Simulation summary

v2-sregTM gives Mn2B in I4/mcm, tetragonal a theoretical band gap of 0.00 eV. Experiment gives Mn2B (phase not stated) a band gap of 0 eV (a metal, no gap).

HSE06+D3(BJ) gives an atomically thin sheet of InGaSSe2 a theoretical band gap of 1.36 eV.

r2SCAN meta-GGA gives Zr2SnPt in Amm2, orthorhombic (3/3 SL) a theoretical band gap of 0.00 eV.

GFN1-xTB (tight binding) gives Nb4Se3S3 in P-1 (2 + 2 superlattice) a theoretical band gap of 0.00 eV.